First-principles data

[r²SCAN with independent particles and G0W0's gap] LaOS (space group No. 12): high-frequency dielectric constant ε∞ in the independent-particle approximation = 4.75
[r²SCAN+rVV10 with independent particles and r²SCAN+rVV10's gap] Na4CaP2 (space group R-3m): high-frequency dielectric constant ε∞ in the independent-particle approximation = 7.11, variation of the optical absorption onset with polarisation = 0.14 eV
[r²SCAN+rVV10 with independent particles and G0W0's gap] ThTe3 (space group No. 11): high-frequency dielectric constant ε∞ in the independent-particle approximation = 9.60
[r²SCAN+rVV10 with independent particles and r²SCAN+rVV10's gap] LuYTe3 (space group R-3): high-frequency dielectric constant ε∞ in the independent-particle approximation = 8.73, variation of the optical absorption onset with polarisation = 0.23 eV
[r²SCAN+rVV10 with independent particles and r²SCAN+rVV10's gap] In2ZrBr6 (space group No. 225): high-frequency dielectric constant ε∞ in the independent-particle approximation = 5.34, νd = 7.8, variation of the optical absorption onset with polarisation = 0.00 eV
[r²SCAN with independent particles and HSE06's gap] InAlSiS4 (space group No. 23): high-frequency dielectric constant ε∞ in the independent-particle approximation = 5.05, νd = 14.4, variation of the optical absorption onset with polarisation = 0.19 eV, optical absorption coefficient α at 589 nm = 0.00 per μm
[r²SCAN with independent particles and HSE06's gap] Nb9O21(PO4) (space group No. 82): high-frequency dielectric constant ε∞ in the independent-particle approximation = 4.64, νd = 21.4, variation of the optical absorption onset with polarisation = 0.09 eV, optical absorption coefficient α at 589 nm = 0.00 per μm
[r²SCAN with independent particles and HSE06's gap] tetragonal Sr2MgWO6: high-frequency dielectric constant ε∞ in the independent-particle approximation = 4.17, νd = 26.5, variation of the optical absorption onset with polarisation = 0.01 eV, theoretical maximum solar cell efficiency for a film 500 nm thick = 0.0 %, optical absorption coefficient α at 589 nm = 0.00 per μm
[r²SCAN with independent particles and HSE06's gap] Mg3MoO6 (space group No. 146), gap: HSE06, wavelength: 589, thickness: 500: high-frequency dielectric constant ε∞ in the independent-particle approximation = 4.48
[r²SCAN with independent particles and HSE06's gap] Ba3ReN4F (space group No. 140): high-frequency dielectric constant ε∞ in the independent-particle approximation = 5.33, νd = 13.1, variation of the optical absorption onset with polarisation = 0.11 eV, theoretical maximum solar cell efficiency for a film 500 nm thick = 3.3 %, optical absorption coefficient α at 589 nm = 0.00 per μm
[r²SCAN+rVV10 with independent particles and HSE06's gap] LiCuCO3 (space group No. 63): high-frequency dielectric constant ε∞ in the independent-particle approximation = 3.49, variation of the optical absorption onset with polarisation = 0.88 eV, theoretical maximum solar cell efficiency for a film 500 nm thick = 0.4 %, optical absorption coefficient α at 589 nm = 0.00 per μm
[an independent-particle absorption spectrum (r²SCAN, shifted to HSE06's gap)] BaSbO3Se (space group No. 148): high-frequency dielectric constant ε∞ in the independent-particle approximation = 3.62, variation of the optical absorption onset with polarisation = 0.43 eV, calculated absorption onset relative to the band gap = 0.30 eV
[r²SCAN+rVV10 with independent particles and r²SCAN+rVV10's gap] BiSF (space group No. 129): high-frequency dielectric constant ε∞ in the independent-particle approximation = 11.03, variation of the optical absorption onset with polarisation = 0.19 eV
[r²SCAN with independent particles and LAK's gap] BaCaSi (space group Pnma), gap: own, wavelength: 589, thickness: 500: high-frequency dielectric constant ε∞ in the independent-particle approximation = 13.98
[r²SCAN with independent particles and HSE06's gap] SnF3 (space group Fm-3m): high-frequency dielectric constant ε∞ in the independent-particle approximation = 2.39, νd = 19.6, variation of the optical absorption onset with polarisation = 0.00 eV, optical absorption coefficient α at 589 nm = 0.00 per μm
[r²SCAN+rVV10 with independent particles and HSE06's gap] PbSn(OH)4 (space group No. 5), gap: HSE06, wavelength: 589, thickness: 500: high-frequency dielectric constant ε∞ in the independent-particle approximation = 3.84
[r²SCAN with independent particles and r²SCAN's gap] Cs2InBiH2 (space group No. 44), gap: own, wavelength: 589, thickness: 500: high-frequency dielectric constant ε∞ in the independent-particle approximation = 6.74
[r²SCAN with independent particles and HSE06's gap] AgScS2 (space group No. 62): high-frequency dielectric constant ε∞ in the independent-particle approximation = 7.24, variation of the optical absorption onset with polarisation = 0.38 eV, theoretical maximum solar cell efficiency for a film 500 nm thick = 8.1 %, optical absorption coefficient α at 589 nm = 0.00 per μm
[r²SCAN with independent particles and HSE06's gap] trirutile-type LiNbMoO6: high-frequency dielectric constant ε∞ in the independent-particle approximation = 5.38, νd = 17.8, variation of the optical absorption onset with polarisation = 0.01 eV, optical absorption coefficient α at 589 nm = 0.00 per μm
[r²SCAN+rVV10 with independent particles and HSE06's gap] NbBr2F2 (space group Immm): high-frequency dielectric constant ε∞ in the independent-particle approximation = 4.45, theoretical maximum solar cell efficiency for a film 500 nm thick = 2.0 %
[r²SCAN+rVV10 with independent particles and HSE06's gap] PtSc6Br10 (space group No. 2): high-frequency dielectric constant ε∞ in the independent-particle approximation = 6.99, variation of the optical absorption onset with polarisation = 0.02 eV, theoretical maximum solar cell efficiency for a film 30 nm thick = 18.5 %, optical absorption coefficient α at 589 nm = 21.12 per μm
[r²SCAN with independent particles and HSE06's gap] Ba8Ti3SiS16 (space group No. 6): high-frequency dielectric constant ε∞ in the independent-particle approximation = 5.25, νd = 11.0, variation of the optical absorption onset with polarisation = 0.05 eV, theoretical maximum solar cell efficiency for a film 500 nm thick = 2.6 %, optical absorption coefficient α at 589 nm = 0.00 per μm
[r²SCAN+D4 with independent particles and r²SCAN+D4's gap] 2H-MoS2 (space group No. 194): high-frequency dielectric constant ε∞ in the independent-particle approximation = 12.76, variation of the optical absorption onset with polarisation = 0.79 eV [experiment: electronic permittivity 15.2 (2H, in the basal plane, infrared reflectivity)]
[r²SCAN+rVV10 with independent particles and HSE06's gap] NaNbO2 (space group No. 194): high-frequency dielectric constant ε∞ in the independent-particle approximation = 7.09, variation of the optical absorption onset with polarisation = 0.31 eV, theoretical maximum solar cell efficiency for a film 500 nm thick = 9.5 %, optical absorption coefficient α at 589 nm = 0.00 per μm